Simulation summary

Formula & System & Method & Remark & Harmonic wavenumber of the guest with the glass held still (7th highest mode) [cm-1] & Harmonic wavenumber of the guest with the glass held still (8th highest mode) [cm-1] & Harmonic wavenumber of the guest with the glass held still (9th highest mode) [cm-1] & Harmonic wavenumber of the guest with the glass held still (10th highest mode) [cm-1] & Harmonic wavenumber of the guest with the glass held still (11th highest mode) [cm-1] & Harmonic wavenumber of the guest with the glass held still (12th highest mode) [cm-1] \\
\hline
amorphous-phase GeS$_{2}$ & one CH4 molecule, at one cell's lowest site, centred 3.81 Å from the nearest atom of the undisturbed glass, closest contact H to S 3.12 Å, at rest & r²SCAN+rVV10 & a learned potential made the glass & 1310 & 1310 & 1300 & 130 & 130 & 80 \\